| crystal | case | theory | remark | log₁₀ of the rate of crossing the barrier from the gas, per free site, in s⁻¹, at p = 1 Torr and T = 100 °C | log₁₀ of the rate of crossing the barrier from the gas, per free site, in s⁻¹, at p = 1 Torr and T = 200 °C | log₁₀ of the rate of crossing the barrier from the gas, per free site, in s⁻¹, at p = 1 Torr and T = 300 °C | log₁₀ of the rate of crossing the barrier from the gas, per free site, in s⁻¹, at p = 1 Torr and T = 400 °C | base-10 logarithm of the rate constant (s⁻¹) at 100 °C, with the adsorbed state as the initial state | base-10 logarithm of the rate constant (s⁻¹) at 200 °C, with the adsorbed state as the initial state |
|---|---|---|---|---|---|---|---|---|---|
| hydroxylated α-Al2O3 substrate, (0001) face, bridging OH site density 15.3 nm⁻² | reaction O-MoF5* + H2O → O-MoF4(OH)* + HF (co-reactant's ligand exchange; following O-H* + MoF6 → O-MoF5* + HF; the grafted Mo is bonded to one O of the surface), surface cell area 1.37 nm² | transition-state theory on rev-vdW-DF2//r2SCAN+rVV10 | r2SCAN+rVV10 missed its lab check on barriers; the saddle may be that of another motion | -2.3 | -1.9 | -1.7 | -1.5 | 0.0 | 2.0 |